Computed values

formula & symmetry & case & theory & result \\
\hline
orthorhombic LaCu₂Sb₂ & #67 & Cd dopant on a Sb site (Cd_{Sb}) (4-fold site), 1 in 12 & DFT (r2SCAN) & electronic density of states near the Fermi level (within about 0.4 eV) 0.246 states/eV per atom \\
LaGaOSe2 & Pca21 & Ge substituting for Ga, 1 in 8 & hybrid DFT (HSE06) & computed largest energy gap near the Fermi level 1.007 eV; computed energy separation between the highest filled and lowest empty states 0.718 eV; total magnetic moment per cell 1 Bohr magnetons; maximum site-projected spin moment 0.174 Bohr magnetons \\